We ran HSEsol on LiAgSnTe2 in P4/nmm and found that its formation energy is -0.49 eV/atom.
When Cu2Sc7Te2 in Imm2 is calculated with r2SCAN, the shear modulus is 40 GPa and the Young's modulus is 102 GPa.
When TlLi2BO3 in C2/m is calculated with r2SCAN, the magnetic moment is 0.00 μB/atom.
We ran r2SCAN on lithium aluminium hydride in P21/c and found that its density is 1.24 g/cm³, its energy above competing phases is -8 meV/atom and its cohesive energy is 2.65 eV/atom. In the lab, LiAlH4 (phase not stated) shows a density of 0.917 g/cm³ (298 K, monoclinic).